| compound | space group | case | expt. | theory | calculated electronic band gap [eV] |
|---|---|---|---|---|---|
| MgAl2GeN4 | I-42m | - | - | DD-r²SCANH | 5.51 |
| W2CrSe4Te2 | P3m1 | at 6 GPa | - | HSE06 hybrid DFT | 1.09 |
| InGaSbAs | Cm | at 2 GPa | - | DFT (PBEsol) | 0.00 |
| CdTe2Zn | #160 | (0001) plane strained biaxially by -3%, remaining dimensions unchanged | - | HSE06@PBE | 1.74 |
| Co2PdPt | #123 | NSP calculation | - | LDA (VWN) | 0.00 |
| Cu2Ni | #12 | 16 GPa | - | HSE06 hybrid DFT | 0.00 |
| NiPt5 | #65 | - | - | BEEF-vdW | 0.00 |
| AgCu2In5 | #8 | - | - | HSE06 hybrid DFT | 0.00 |
| FrAgSnCl2F4 | C2 | - | - | r²SCAN+rVV10 | 2.96 |
| NiRu2Sn3 | #65 | using the Fe2NiSn3 cell parameters | - | PBEsol+DMFT | 0.00 |
| SrBi2O4 | C2/m | at 3 GPa | - | HSE06+D3(BJ) | 3.50 |
| Al2SeS | P-6m2 | - | - | rev-vdW-DF2 | 1.22 |
| InN | #216 | strained +2.25% in shear between [110] and [001] | unstrained InN (zincblende, F-43m): band gap = 0.61 eV (direct) | PBEsol+D3(BJ) | 0.00 |
| As4Ga3In4Sb3 | #160 | - | - | AM05 | 0.00 |
| BiBr6CsGe | #149 | - | - | HISS | 3.87 |
| CaCo5 | #191 | - | - | PBEsol+DMFT | 0.00 |
| S4Se2TiZr2 | #156 | - | - | r²SCANh | 0.83 |
| NO2 | #2 | 3 GPa | - | AK13 | 2.84 |
| bromoform (CHBr3) | #173 | - | - | PBE0 | 5.96 |
| InNi2Ti2 | #127 | - | - | LAK | 0.00 |
| GeS6Sn2 | #148 | 4 GPa | - | M06-2X | 4.41 |
| BaO3Ru | #186 | under biaxial strain of -3% in the (10-10) plane | - | r2SCAN meta-GGA | 0.00 |
| Mo2NbPt2Si6 | #8 | - | - | r²SCAN+SOC | 0.00 |
| C10H5ClF2As2OS | P-1 | - | - | PBEsol+D3 | 1.68 |